Within DFT-r2SCAN, hexagonal B1 Ir1 (112̄1) (P6̄m2, no. 187) is found to have a work function of 5.00 eV.
Within DFT-PBEsol, rhombohedral Ge1 La2 Rh3 (101̄1) (R3̄m, no. 166) is found to have a work function of 2.93 eV.
cubic Co1 Ir7 (110) (Fm3̄m, no. 225) was studied in DFT-r2SCAN, where its work function equals 4.97 eV.
Within DFT-r2SCAN, orthorhombic Co5 Fe1 Ga6 (100) (Immm, no. 71) is found to have a work function of 4.74 eV.
monoclinic Ni1 Si4 Zr4 (101̄) (C2/m, no. 12) (no spin) was studied in DFT-r2SCAN, where its work function equals 3.54 eV.
Within DFT-r2SCAN, tetragonal B2 Mg2 Rh5 Zn1 (100) (P4/mbm, no. 127) is found to have a work function of 4.05 eV.
Within r²SCAN+rVV10, monoclinic Bi5 Cd2 In2 Li5 (100) (C2/m, no. 12) is found to have a work function of 3.90 eV.
Within DFT-PBEsol, tetragonal B2 Fe5 Si1 (102) (I4/mcm, no. 140) is found to have a work function of 4.89 eV.